First-principles data

According to hybrid DFT (HSE06), Ca4C3S (space group P1) has a calculated smallest direct gap of 0.23 eV, a calculated SOC-corrected band gap of 0.23 eV and a calculated SOC-corrected minimum direct gap of 0.24 eV.
According to hybrid DFT (HSE06), monoclinic MgSn₂Br₆ (space group C2/m, no. 12) has a calculated smallest direct gap of 3.37 eV, a calculated SOC-corrected band gap of 3.21 eV and a calculated SOC-corrected minimum direct gap of 3.29 eV.
At the hybrid DFT (HSE06) level, K2NiAs2 (space group Cmcm) shows a calculated smallest direct gap of 1.40 eV and a calculated SOC-corrected band gap of 1.40 eV.
According to hybrid DFT (HSE06), monoclinic C₉H₂₄Ga₂N₂ (space group P2/c, no. 13) has a calculated smallest direct gap of 6.17 eV and a calculated SOC-corrected band gap of 6.12 eV.